At the harmonic transition-state theory on RPBE//rev-vdW-DF2 level, the reaction SiH3I* → SiH2I* + H* on Si-terminated TiSi(210) (axes b < c < a) (remark: it probably has a faster way to split) shows a lg(k_fwd/s⁻¹) at 200 °C of 11.8, a lg(k_fwd/s⁻¹) at 300 °C of 12.1, a lg(k_fwd/s⁻¹) at 400 °C of 12.3, a log10 of the reverse reaction rate per site in s⁻¹ at unit coverages and 300 °C of 12.1 and a log10 of the reactive uptake coefficient per gas-surface collision at T = 300 °C of 0.0.

At the scalar-relativistic Hartree-Fock level, a pair of neutral P and Ir atoms in vacuum (ΔE = E_pair − ΣE_atom, lowest electronic state identified) (remark: not checked against measurements) shows a V(r = 0.25 Å) of 10685.7 eV, a V(r = 0.3 Å) of 6828.2 eV, a V(r = 0.35 Å) of 4583.4 eV, a V(r = 0.4 Å) of 3184.6 eV, a V(r = 0.45 Å) of 2256.1 eV and a V(r = 0.5 Å) of 1626.5 eV.

According to HSE06//r2SCAN+rVV10, initially bare Si(100), with buckled dimers (p(2×2)), after adsorbing 0.8 HBr per nm² (1.18 nm² cell) (remark: r2SCAN+rVV10 missed its lab check on level shifts) has an energy of the slab's highest occupied electronic state, with the vacuum level at zero of -5.61 eV and a lowest unoccupied state of the slab, referenced to the vacuum level of -4.70 eV.

At the rev-vdW-DF2 level, atomic H adsorbed on Mo/Si-terminated tetragonal MoSi2(110) (remark: this method missed its lab check) shows an E_f [reference species: H2(g)] of -0.23 eV.

According to HSE, a defect pair of an O self-interstitial and an interstitial H atom in bixbyite indium oxide (charge 0, spin 1/2, about C1 symmetry, nucleus: In with 6 O at 2.13 to 2.26 Å, 2.5 Å from the atom with the most spin) (remark: this charge is never the stable one) has a ¹¹⁵In nuclear quadrupole coupling constant of 162 MHz, a quadrupole asymmetry parameter of 0.62, a net spin within the atom's Voronoi cell of -0.004 electrons, a s-orbital spin population in the atom's PAW sphere of -0.004 electrons, a site-projected net spin of p character (PAW sphere) of -0.004 electrons and a d-projected spin magnetization within the atom's PAW sphere of 0.002 electrons.

At the PBEsol + spin-orbit coupling + Landauer transport level, the antiphase boundary on (1 0 0) with displacement vector 1/3[0 0 1] in C11b WSi2 (remark: the same calculation in r2SCAN missed its lab check on pure metals' clean boundaries; sensitive to the cell, as the crystal has few channels) shows an areal resistance of 8.56 fΩ m², a mean reflection coefficient for electrons of 52.9 % and an area-normalized Landauer conductance of 0.06180 ×10¹⁵ S/m².

According to rev-vdW-DF2, stepped Rh(211) with one Rh atom at a depth of 2.2 Å replaced by S (S shifts off the site during geometry optimization) (remark: this method missed its lab check on pure metals; metastable, as the impurity lies over 1 eV lower away from the site; reference state: run without spin, though it may be magnetic) has an E_segr from a like site at 4.5 Å depth to this site (negative if exothermic) of -0.62 eV.

At the r²SCAN level, an O atom (bonded to 1 In and 2 Ga; to 3 Ga without the defect; 1.90 Å from the defect) at an O vacancy (charge +2; the missing O was bonded to 2 In and 1 Ga; nearest metals In at 2.1 Å, In at 2.4 Å, Ga at 2.6 Å, Ga at 3.6 Å and In at 3.7 Å) in non-crystalline In-Ga oxide of metal composition In:Ga = 1:1 (remark: such values missed their lab check; a learned potential made the glass; includes a lasting rearrangement of the glass) shows a ¹⁷O NMR quadrupolar coupling parameter C_Q of 5.95 MHz and a η (EFG) of 0.11.